{"formula": "Al3O3N", "sg": "R-3m, No. 166", "case": "(11-23) face", "xc": "DFT-r2SCAN", "remark": "may be polar", "surface energy [J/m2]": 2.5}
{"formula": "TaTiS6", "sg": "P-1, No. 2", "case": "(10-1) face", "xc": "DFT-r2SCAN", "surface energy [J/m2]": 0.2}